{"compound": "trigonal ordered TaTe1.5Se0.5", "space_group": "P-3m1", "method": "optB86b-vdW", "remark": "doubtful: it includes the strain energy of another functional's geometry", "energy of mixing from TaSe2 and TaTe2 in the P-3m1 structure [meV/atom]": 6.179}
{"compound": "Ta4TeSe7", "space_group": "P3m1", "method": "DFT (LDA)", "remark": "doubtful: it includes the strain energy of another functional's geometry", "energy of mixing from TaSe2 and TaTe2 in the P-3m1 structure [meV/atom]": 6.033}